DFT-r2SCAN gives interfacial Mn in the Ir(111)/N-TiN(111) coincidence interface (N-terminated TiN) (one solute atom per 1.02 nm², matched at 16:13 surface cells, rotated by 13.9°, TiN strained by 0.8% and 0.8%) (remark: not checked against measurements; an idealized interface, with no sites tried inside the TiN) a segregation energy from a substitutional site in bulk Ir (negative if bound) (most stable site) of -0.90 eV. rev-vdW-DF2 predicts that SiMe4 adsorbed on bare Pd(111) (coverage 0.95 per nm², intact) (remark: the same calculation in r2SCAN+rVV10 missed its lab check) has an adsorption energy (negative if bound) of -0.57 eV.